GGA-PBEsol predicts that monoclinic BAlAsSb [Pm, monoclinic] has a mean distance from the B site to its 4 nearest neighbours of 2.251 Å.

GGA-PBEsol predicts that InBN2 [Cm] has a mean distance from the B site to its 4 nearest neighbours of 1.691 Å.